Computed values

formula & functional & remark & result \\
\hline
LiI(110) covered by ZrTe$_{2}$(0001) & r2SCAN+rVV10 with HSE06 band edges & this method failed a lab check: a barrier's change between two metals on one substrate & Φ$_{Bn}$ 3.56 eV; Φ$_{Bp}$ 1.41 eV \\
BaAg$_{5}$(10$\bar{1}$0)/Y$_{3}$Ge$_{5}$(010) & r2SCAN+rVV10 & - & interface separation energy 1.58 J/m^2; shortest interatomic distance across the interface 2.53 Å; contact potential difference V$_{CPD}$ 0.467 eV \\
t-HfO$_{2}$(101)/hexagonal MoS$_{2}$(0001) & r2SCAN+rVV10 & - & interface separation energy 0.360 J/m^2; shortest interatomic distance across the interface 2.92 Å; interface dipole potential step ΔV 0.0316 eV \\
CaO$_{2}$(001)/CsCuO(100) interface & r2SCAN+rVV10 with HSE06 band edges & - & VBO (CaO$_{2}$ − CsCuO) -2.23 eV; CBO (CaO$_{2}$ − CsCuO) 0.695 eV \\
GeAsSe(001)/SrO(100) interface & r2SCAN+rVV10 with HSE06 band edges & - & VBO (GeAsSe − SrO) -0.822 eV; CBO (GeAsSe − SrO) -3.32 eV \\
Fm-3m TaN(100) on Pca21 HfO2(100) & r2SCAN+rVV10 with HSE06 band edges & this method failed a lab check: a barrier's change between two metals on one substrate & Φ$_{Bn}$ 1.19 eV; Φ$_{Bp}$ 4.85 eV \\
BaAu$_{2}$O$_{4}$(110) covered by Ta(110), fit 3 & r2SCAN+rVV10 with HSE06 band edges & this method failed a lab check: a barrier's change between two metals on one substrate & Φ$_{Bn}$ 0.901 eV; Φ$_{Bp}$ 2.10 eV \\
P21/c MoO2(010) on Fm-3m NaBr(100) & r2SCAN+rVV10 & - & shortest interatomic distance across the interface 2.37 Å; interface dipole potential step ΔV 0.976 eV \\